Relaxed structures from a DFT study of the gas-phase protolysis RhCl(CO)2 + CH3C(O)OH → Rh(CH3C(O)O)(CO)2 + HCl

They can include metastable forms and fragments. Learned potentials proposed many of the starting structures.

A free molecule (4 C, 3 H, 4 O and 1 Rh atoms, singlet), relaxed in ωB97X-D3(BJ):
12
pbc="F F F"
Rh 1.296 -0.309 0.137
C -2.524 0.58 -0.25
H -2.589 1.435 -0.942
H -3.077 -0.262 -0.686
H -2.953 0.881 0.715
C -1.078 0.222 -0.085
O -0.515 -0.616 -0.864
O -0.364 0.767 0.819
C 2.661 0.242 1.267
O 3.48 0.598 1.975
C 2.48 -1.422 -0.758
O 3.183 -2.114 -1.328

The reactants' complex (4 C, 1 Cl, 4 H, 4 O and 1 Rh atoms, singlet), relaxed in ωB97X-D3(BJ):
14
pbc="F F F"
Rh -1.69 -0.315 0.292
C -2.253 1.462 0.41
O -2.582 2.55 0.481
C -3.399 -0.936 0.58
O -4.444 -1.35 0.757
Cl -0.992 -2.552 0.147
C 2.59 0.829 -0.453
H 2.926 0.701 -1.494
H 2.336 1.879 -0.272
H 3.413 0.507 0.202
C 1.391 -0.045 -0.227
O 0.271 0.445 -0.041
O 1.641 -1.324 -0.26
H 0.792 -1.851 -0.123
